DFT results

Crystal; Symmetry; System; Theory; Remark; Result
monoclinic cuprous telluride (Cu2Te); C2/m, No. 12; Vac_{Cu}^{0} defect (9-fold site), 24-site supercell; r2SCAN+D3(BJ); -; density of states within about 0.4 eV of the Fermi energy 0.241 states/eV per atom
PbZnTe2; -; neutral Zn vacancy in a sheet, 36-atom cell, from the pure elements; r2SCAN+rVV10; doubtful: it includes the strain energy of another functional's geometry; E_form 1.81 eV
monoclinic B4PAs2Sb; Cm, No. 8; P_{Sb}^{0} defect, 48-site supercell; DFT (r2SCAN); -; "calculated largest spacing between adjacent energy levels near the Fermi level 1.044 eV; calculated HOMO-LUMO energy gap ΔEHL 1.044 eV"
tetragonal AuPt2Cr; P4/mmm, No. 123; -; DFT (PBEsol); -; "lattice parameter a 3.932 Å; lattice constant c 3.878 Å"
(010)-oriented monoclinic ZrIn2F6 surface; C2/m, No. 12; 15.5 Å thin film; DFT (PBEsol); -; conduction band minimum below the vacuum level 3.52 eV
orthorhombic Al4CuNi2Pt; Pmmm, No. 47; -; vdW-DF-cx; -; density of states within about 0.4 eV of the Fermi energy 0.320 states/eV per atom
(10-10)-oriented rhombohedral Cu2NiSr surface; R-3m, No. 166; 7.1 Å thin film; hybrid DFT (HSE06); -; workfunction 3.44 eV
ZrTiTe4; P2/m; neutral Te-on-Ti antisite, 24-atom cell, from the pure elements; r2SCAN+D3(BJ)-ATM; -; E_form 3.27 eV
WTiO4; P21212; (100) surface, 4.6 Å film; PBEsol+DMFT; -; "long-time d-shell moment in the paramagnet (maximum over sites) 0.041 Bohr magnetons; largest instantaneous d-shell moment m_inst 1.242 Bohr magnetons"
cubic Ga4Cr; Im-3m, No. 229; -; DFT (r2SCAN); -; density of states within about 0.4 eV of the Fermi energy 0.211 states/eV per atom
rhombohedral TiZr3Se8; R-3m, No. 166; -; rev-vdW-DF2; doubtful: it includes the strain energy of another functional's geometry; enthalpy of formation -1.28 eV/atom
triclinic Ag2Te2Se; P-1, No. 2; -; MS-B86bl; -; density of states within about 0.4 eV of the Fermi energy 0.492 states/eV per atom
(110)-oriented orthorhombic PdV surface; Pnma, No. 62; 5.9 Å thin film; DFT (PBEsol); -; workfunction 4.60 eV
(100)-oriented tetragonal MnSr2O3F surface; P4/nmm, No. 129; 9.5 Å thin film; optB88-vdW; not the ground state; "density of states within about 0.2 eV of the Fermi energy 0.099 states/eV per atom; spin polarization P close to the Fermi level 100 %; largest single-site spin moment (m_max) 3.533 Bohr magnetons"
IrGa4Al; I4/mcm; -; PET-OMat-S (machine-learned potential); -; "isotropic shear modulus μ (Hill approximation) 43.21 GPa; Hill-averaged Young's modulus 113.3 GPa; elastic tensor component C11 176.5 GPa; elastic tensor component C12 38.74 GPa; elastic tensor component C13 63.93 GPa; elastic tensor component C33 223.7 GPa"
tetragonal ZnCaSi2N4; I-4, No. 82; -; PBE0; -; calculated VBM–CBM gap 4.84 eV
cubic perovskite strontium metasilicate; -; Rh_{Si} defect, 1/8 substitution; DFT (LDA); -; "net spin magnetic moment per cell 1 Bohr magnetons; largest single-site spin moment (m_max) 0.368 Bohr magnetons"
trigonal RhSrNaF6; P312, No. 149; -; DD-r2SCANH; -; "calculated largest spacing between adjacent energy levels near the Fermi level 8.470 eV; calculated HOMO-LUMO energy gap ΔEHL 8.470 eV"
ZrVGe; I4/mmm; (001) surface, 14.4 Å film; hybrid DFT (HSE06); -; density of states within about 0.2 eV of the Fermi energy 0.358 states/eV per atom
(010)-oriented monoclinic AlZn2Ba2 surface; C2/m, No. 12; 9.9 Å thin film; optB88-vdW; -; workfunction 1.60 eV
tetragonal silver zinc phosphate (AgZnPO4); I-4, No. 82; (100) face, 5.1 Å thin film; DFT (PBEsol); -; conduction band minimum below the vacuum level 4.56 eV
(010)-oriented orthorhombic Tl2KBr3 surface; Immm, No. 71; 9.8 Å thin film; DFT (r2SCAN); -; calculated lowest direct band-gap energy E_dir 3.603 eV
hexagonal WTa2N3; P-6m2, No. 187; Vac_{W}^{0} defect, 24-site supercell; hybrid DFT (HSE06); -; density of states within about 0.4 eV of the Fermi energy 0.178 states/eV per atom
pyrochlore yttrium iridate; -; Se_{O} defect (next to 2 Ir), 1/28 substitution; hybrid DFT (HSE06); doubtful: the run may have ended in a false, metastable or unconverged electronic or spin state; density of states within about 0.4 eV of the Fermi energy 0.212 states/eV per atom
Zr6RhSn; Pm-3; neutral Zr-on-Sn antisite, 32-atom cell; DFT (r2SCAN); -; density of states within about 0.4 eV of the Fermi energy 1.145 states/eV per atom
Ta3NbNi8Cu4; Fmm2; -; DFT (r2SCAN); -; "density of states within about 0.4 eV of the Fermi energy 0.547 states/eV per atom; mixing energy relative to NbNi2Cu and TaNi2Cu in the Pmmn structure 0.051 meV per atom"
(110)-oriented tetragonal Ga2ZnIr3 surface; P4/mmm, No. 123; 4.3 Å thin film; TM; -; density of states within about 0.2 eV of the Fermi energy 1.042 states/eV per atom
FeF2; -; (001) film, about 10 Å thick, with Br for the outermost F; hybrid DFT (HSE06); -; largest single-site spin moment (m_max) 3.645 Bohr magnetons
Pt3TeS2Se3; Cm; sheet, 1 layer; HSE06+D3(BJ); doubtful: it includes the strain energy of another functional's geometry; enthalpy of formation -0.27 eV/atom
(110)-oriented cubic InAgLaSr surface; F-43m, No. 216; 11.0 Å thin film; DFT (r2SCAN); -; workfunction 2.95 eV
rhombohedral LuY2LaO6; R3, No. 146; Al_{Y} defect (site 1 of 2), 1/6 substitution; hybrid DFT (HSE06); -; "calculated largest spacing between adjacent energy levels near the Fermi level 5.537 eV; calculated HOMO-LUMO energy gap ΔEHL 5.537 eV"
monoclinic Mo3W2TaC3; Cm, No. 8; Vac_{C}^{0} defect (next to 2 Mo, 2 Ta and 2 W), supercell size: 27 atoms, reference: pure elements; PET-OMat-S (machine-learned potential); -; E_form 1.25 eV